Computed values

ordered ZnTe$_{0.75}$Se$_{0.25}$ (space group #215) by vdW-DF-cx -> polycrystalline longitudinal sound velocity 4.025 km s⁻¹, transverse sound velocity v$_{t}$ of the polycrystalline aggregate 2.092 km s⁻¹, Debye temperature from elastic constants 230.4 K
NaN$_{3}$ (space group #166), starting from the R$\bar{3}$m structure by vdW-DF-C09 -> calculated E$_{gap}$ 3.74 eV